Calculated properties

LAK on r²SCAN geometries run on non-crystalline In–Ga–Zn oxide with [In]:[Ga]:[Zn] = 5:1:6, O atom (bonded to 2 In and 1 Zn; 2.66 Å from the defect) at an O vacancy (charge +2; the missing O was bonded to 2 In and 2 Zn; nearest metals Zn at 2.1 Å, In at 2.2 Å, In at 2.6 Å, Zn at 2.8 Å and Zn at 3.1 Å) (remark: such values missed their lab check; a learned potential made the glass) finished: electric quadrupole coupling constant C_Q of the O-17 nucleus = 4.54 MHz